First-principles data

Crystal & Case & Theory & Remark & Result \\
\hline
Ag-doped tetragonal (P42/nmc) HfO2 with Ag on 6.25% of cation sites and compensating vacancies on 4.69% of O sites & cell and ions relaxed to zero stress, single Hf30Ag2O61 SQS cell & GGA-PBEsol & not checked against measurements; the tetragonal cell is distorted, and is tetragonal only on average & computed E_gap (counting any defect levels) 2.6 eV \\
the Σ5 (001) twist grain boundary in CsCl-type IrAl & - & r²SCAN & not checked against measurements; a lower structure may exist & work of separation from the relaxed surface energies of the pristine crystal 4.83 J m⁻² \\
VOCl3 + SiH2Cl2 → VO(SiHCl2)Cl2 + HCl (silylation, gas phase) & - & transition-state theory with Eckart tunneling on r²SCAN-D4//ωB97X-D3(BJ) & not checked against measurements & log10 of the bimolecular rate constant in cm³/(molecule·s) at 100 °C (high-pressure limit) -36.4; log10 of the bimolecular rate constant in cm³/(molecule·s) at 200 °C (high-pressure limit) -31.7; log10 of the bimolecular rate constant in cm³/(molecule·s) at 300 °C (high-pressure limit) -28.7; log10 of the bimolecular rate constant in cm³/(molecule·s) at 400 °C (high-pressure limit) -26.5 \\
amorphous In-Ga-Zn oxide (In:Ga:Zn = 2:1:3) & Zn atom (bonded to 4 O; 3.06 Å from the defect) at an O vacancy (charge +2; the missing O was bonded to 1 In and 3 Zn; nearest metals Zn at 1.9 Å, Zn at 2.1 Å, In at 2.5 Å, Zn at 2.6 Å and Zn at 3.1 Å) & LAK on r²SCAN geometries & such values missed their lab check; a learned potential made the glass & C_Q(⁶⁷Zn) -13.1 MHz \\